MACE-MPA-0 (machine-learned potential) run on Ga3Al3N4P2 (P-4m2), Ge substituting for P, 1 in 8 finished: substitution energy = 1.36 eV
DFT (LDA) run on potassium lithium antimonide (K₂LiSb) (No. 63), substitutional Na impurity at the Li site (Na(Li)), 1-in-8 replacement (remark: doubtful: it includes the strain energy of another functional's geometry) finished: substitution energy = 0.40 eV
vdW-DF-cx run on GeSb₂Te₄ (No. 160), substitutional Pd impurity at the Ge site (Pd(Ge)), 1-in-7 replacement (remark: doubtful: it includes the strain energy of another functional's geometry) finished: substitution energy = 0.38 eV
r²SCAN+rVV10 run on ordered Sn₀.₂₅Ge₀.₃₁₂₅Si₀.₄₃₇₅ (No. 8), substitutional P impurity at the Si site (P(Si)) (site 1 of 7), 1-in-14 replacement finished: substitution energy = 0.25 eV
DFT (r2SCAN) run on Mg₆YAg₄ intermetallic (No. 187), substitutional Mn impurity at the Mg site (Mn(Mg)) (13-fold site), 1-in-18 replacement finished: substitution energy = 0.65 eV
MACE-MPA-0 (machine-learned potential) run on ordered Cd₀.₁₂₅Hg₀.₂₅Zn₀.₆₂₅S (No. 156), substitutional Cl impurity at the S site (Cl(S)) (site 5 of 8), 1-in-24 replacement finished: substitution energy = -0.12 eV
DFT (r2SCAN) run on SrRh6As4 (P-6m2), Bi substituting for As (9-fold site), 1 in 12 finished: substitution energy = 1.87 eV
r²SCAN+SOC run on LaYAl₂ intermetallic (No. 123), substitutional In impurity at the Al site (In(Al)), 1-in-16 replacement finished: substitution energy = -0.34 eV
MACE-MPA-0 (machine-learned potential) run on calcium manganese iron silicide (CaMnFeSi₂) (No. 119), substitutional Cr impurity at the Fe site (Cr(Fe)), 1-in-5 replacement finished: substitution energy = 0.48 eV
PET-OMat-S (machine-learned potential) run on W₄Ag intermetallic (No. 87), substitutional Cd impurity at the Ag site (Cd(Ag)), 1-in-5 replacement finished: substitution energy = -0.12 eV
r²SCAN+SOC run on La₂AuAl₇ intermetallic (No. 99), substitutional Pb impurity at the Al site (Pb(Al)) (site 2 of 5), 1-in-28 replacement (remark: doubtful: it includes the strain energy of another functional's geometry) finished: substitution energy = 0.92 eV
r²SCAN+rVV10 run on InGa5P2As4 (Pmm2), Cd substituting for Ga (site 1 of 5), 1 in 10 (remark: doubtful: it includes the strain energy of another functional's geometry) finished: substitution energy = 1.39 eV